Q: What does r²SCAN give for Mg2Ir5InB2 [P4/mbm]?
A: The asymmetry parameter of the electric field gradient at B is 0.37.

Task: estimate the DD-RSH-CAM result for a substitutional antimony impurity at the germanium site in Lu6Ge4O17 [P2/c] (4g (0.28, 0.08, 0.23)).
Answer: transition level ε(+/−) measured from the VBM 5.04 eV and transition level ε(+/−) measured down from the CBM 2.13 eV

Task: estimate the r²SCAN result for Ti2FeCoIr2In2 [P-4m2].
Answer: main component V_zz of the EFG tensor at Fe -1.93 ×10²¹ V/m²

Q: What does r²SCAN with spin–orbit coupling give for Pd2VSe6 [C2/m]?
A: The m_orb(Pd) for M ∥ [1 0 −0.41] is 0.004 Bohr magnetons, the m_orb(V) for M ∥ [1 0 −0.41] is -0.042 Bohr magnetons, the m_orb(Pd) for M ∥ [0.27 0 1] is 0.000 Bohr magnetons and the m_orb(V) for M ∥ [0.27 0 1] is -0.035 Bohr magnetons.

Task: estimate the HSE06 with spin–orbit coupling result for free holes in C12H10Br4Hg2N4 [P-1].
Answer: thermopower S with 1e+18 carriers/cm³ at 300 K 678 uV/K, thermopower S with 1e+19 carriers/cm³ at 300 K 480 uV/K, thermopower S with 1e+20 carriers/cm³ at 300 K 285 uV/K and thermopower S with 1e+21 carriers/cm³ at 300 K 108 uV/K

Q: What does HSE06 with spin–orbit coupling give for free carriers (electrons) in ordered ZnSe0.2S0.8 [P3m1]?
A: The thermopower S with 1e+18 carriers/cm³ at 900 K is -422 uV/K, the thermopower S with 1e+19 carriers/cm³ at 900 K is -231 uV/K and the thermopower S with 1e+20 carriers/cm³ at 900 K is -87 uV/K.

Q: What does r²SCAN give for a cobalt interstitial in melt-quenched amorphous Ti0.3333O0.6667 (site-averaged) (remark: the same calculation in HSE06 failed its lab check; a learned potential made the glass)?
A: The transition level ε(4+/3+) measured from the VBM is 0.44 eV and the transition level ε(4+/2+) measured from the VBM is 0.75 eV.

Task: estimate the GW (G₀W₀@r²SCAN) result for ThNI [P4/nmm].
Answer: calculated bandgap energy 4.0 eV

Task: estimate the r²SCAN+rVV10 with HSE06 band edges result for the Cu2CdSnTe4(101) (I-42m)/GeO2(10-10) (P3_121) heterointerface.
Answer: valence band offset (Cu2CdSnTe4 relative to GeO2) 4.92 eV and conduction band offset (Cu2CdSnTe4 relative to GeO2) -0.07 eV

Task: estimate the r²SCAN with HSE06 band edges result for a substitutional vanadium impurity at the scandium site in Sc(TeO3)F [Pnna] (Wyckoff 4d, x = 0.07, y = 0.25, z = 0.25, most favourable chemical potentials for this defect).
Answer: E_f(q = +2, E_F = E_VBM) -1.23 eV and E_f(q = +1, E_F = E_VBM) -0.88 eV

Task: estimate the r²SCAN with spin–orbit coupling result for Fe2TaGa [Fm-3m].
Answer: m_orb(Fe) for M ∥ a 0.049 Bohr magnetons

Q: What does a learned potential give for melt-quenched amorphous Se74Sb21Si5 (remark: the network and its density may be an artifact of the potential)?
A: The average coordination number is 2.367.